BaPt2Al5 in Immm was studied in r2SCAN, where its mean Bader basin volume V_Bader of Ba equals 25.8 Å3, its mean Bader basin volume V_Bader of Pt equals 39.0 Å3 and its mean Bader basin volume V_Bader of Al equals 11.2 Å3.